First-principles data

| compound | space group | system | theory | calculated band gap [eV] |
|---|---|---|---|---|
| Br3 I1 Pd2 Se2 | No. 6 | at the lattice parameters of Pd2Te2IBr3 | DFT-HSE06 | 0.57 |
| C2 Hg1 N2 | No. 122 | under 0.5 GPa pressure | HSE06+D3(BJ) | 6.13 |
| TaNb5N3 | Cm | - | DFT-r2SCAN | 0.00 |
| F1 I1 O2 | No. 9 | +1% (010) biaxial strain | DD-r2SCANH | 4.52 |